Calculated properties

MnPd3Cu4 in Im-3m by r2SCAN → ΔE_f -0.15 eV per atom